{"compound": "SiTe", "space_group": "R3m", "system": "temperature: 300", "method": "Boltzmann equation in r2SCAN+rVV10", "remark": "without scattering by electrons", "average lattice thermal conductivity at room temperature from the Boltzmann transport equation with r2SCAN [W m⁻¹ K⁻¹]": 6.44, "r2SCAN BTE phonon thermal conductivity κph in the direction of poorest heat conduction at room temperature [W m⁻¹ K⁻¹]": 5.16, "anisotropy factor κ_lat(max)/κ_lat(min) at room temperature from the BTE with the r2SCAN meta-GGA": 1.37}
{"compound": "rhombohedral SnP2S6", "space_group": "R3, No. 146", "system": "carriers: electrons", "method": "HSE06", "effective mass m* of electrons along the axis of smallest mass from the HSE06 hybrid functional [m_e]": 0.41, "HSE06 conduction-band effective mass in the heavy-mass direction [m_e]": 0.85, "assured HSE06 electron DOS effective mass [m_e]": 0.49, "n-type Fermi surface complexity factor Nv*K* from HSE06": 1, "assured n-type complexity factor calculated with the HSE06 hybrid functional": 1, "minimum same-k energy spacing from the lowest conduction band to the next near the conduction band minimum in HSE06 [eV]": 1.49}
{"compound": "monoclinic GaSi3C3N", "space_group": "Pm, No. 6", "method": "Boltzmann equation in the hybrid HSE06", "κC/(κP + κC) at room temperature (phonon BTE, HSE06) [%]": 0.04, "ratio of largest to smallest principal lattice thermal conductivity at room temperature from the phonon Boltzmann equation at the HSE06 level": 1.34, "smallest eigenvalue of κ_lat (HSE06, phonon BTE, T = 300 K) [W m⁻¹ K⁻¹]": 149.43, "average fractional linewidth Γ/ω at room temperature from the HSE06 phonon BTE [%]": 0.22, "average lattice thermal conductivity at room temperature (HSE06) [W m⁻¹ K⁻¹]": 169.3}
{"compound": "monoclinic In5As3S3", "space_group": "Cm, No. 8", "method": "r2SCAN", "theoretical minimum vertical gap between the valence and conduction bands [eV]": 0.77}
{"compound": "trigonal platinum(IV) sulfide", "space_group": "P-3m1, No. 164", "method": "HSE06+D3", "electronic part of the relative permittivity (εel)": 16.58, "lowest zone-center optical phonon frequency [1/cm]": 333, "highest zone-centre phonon wavenumber with the longitudinal-optical (LO) correction [1/cm]": 360}
{"compound": "rhombohedral AlGeSe", "space_group": "R-3m, No. 166", "method": "G₀W₀@r2SCAN, before the exciton", "theoretical G0W0 band gap without excitonic effects [eV]": 1.71}
{"compound": "rhombohedral MgGaTi(PO4)3", "space_group": "R3c, No. 161", "system": "temperature: 300", "method": "Boltzmann equation in the hybrid HSE06", "direction-averaged lattice thermal conductivity κ_lat at room temperature from the HSE06 phonon BTE [W m⁻¹ K⁻¹]": 3.65, "smallest eigenvalue of κ_lat (HSE06, phonon BTE, T = 300 K) [W m⁻¹ K⁻¹]": 3.31, "ratio of largest to smallest principal lattice thermal conductivity at room temperature from the phonon Boltzmann equation at the HSE06 level": 1.15, "average fractional linewidth Γ/ω at room temperature from the HSE06 phonon BTE [%]": 2.48, "κC/(κP + κC) at room temperature (phonon BTE, HSE06) [%]": 19.45}
{"compound": "monoclinic LiTaSiO5", "space_group": "P2_1/c, No. 14", "method": "G0W0 with spin-orbit coupling", "theoretical band gap Eg [eV]": 6.41}
{"compound": "orthorhombic CsGdCoO3", "space_group": "Cmcm, No. 63", "method": "r2SCAN+U", "K0 [GPa]": 53}
{"compound": "kesterite Ag2ZnSnTe4", "system": "temperature: 300", "method": "Boltzmann equation in PET-MAD, on a structure that the potential relaxed and DFT didn't", "mean LTC at room temperature (phonon Boltzmann equation, machine-learned force field) [W m⁻¹ K⁻¹]": 1.85, "largest principal value of the lattice thermal conductivity tensor at room temperature (machine learning interatomic potential, phonon BTE) [W m⁻¹ K⁻¹]": 1.87, "phonon thermal conductivity κph in the direction where it is lowest, from the Boltzmann equation with an ML potential at room temperature [W m⁻¹ K⁻¹]": 1.84, "anisotropy factor κ_lat(max)/κ_lat(min) at room temperature from the BTE with MLIP force constants": 1.02, "orientation-averaged phonon thermal conductivity at room temperature excluding phonon-isotope scattering (BTE with MLIP force constants) [W m⁻¹ K⁻¹]": 1.86, "mode-averaged relative phonon linewidth ⟨Γ/ω⟩ (MLFF + BTE, 300 K) [%]": 3.15}
{"compound": "wurtsalt ZnZrN2", "space_group": "P3m1", "system": "(10-12) surface", "method": "r2SCAN+rVV10", "surface energy σ [J/m^2]": 1.66}
{"compound": "monoclinic RbLuBeF6", "space_group": "P2_1/m, No. 11", "method": "HSE06", "formation energy [eV atom⁻¹]": -3.72}